{"compound": "(110)-oriented C₂₀H₁₂FeN₈Pd surface", "space_group": "P-1, No. 2", "system": "outermost layer N (out of C₂HN), subsurface H, H, C₂H (out of C₂HN) and C", "method": "r²SCAN+rVV10", "calculated Eg,surf [eV]": 1.49}
{"compound": "NaNbN2", "space_group": "R-3m", "system": "(0001) surface, ending in half a plane of Na over N", "method": "DFT (r2SCAN)", "remark": "The ionisation energy lies outside the usual range, so it may be wrong", "calculated Eg,surf [eV]": 0.33}